Simulation summary

| Formula | Case | Functional | Remark | Stable charge with the Fermi level at the VBM of amorphous InGaZnO4 [e] | Stable charge with the Fermi level at the CBM of amorphous InGaZnO4 [e] |
|---|---|---|---|---|---|
| nitrogen substituting for oxygen together with added fluorine near the amorphous SiO2/amorphous InGaZnO4 interface | in the amorphous InGaZnO4, 6.5 Å away from interface 1 | TASK | one site in one model; shallow levels aren't counted; includes a wider rearrangement of the stack; its depth differs with its charge | 4 | -2 |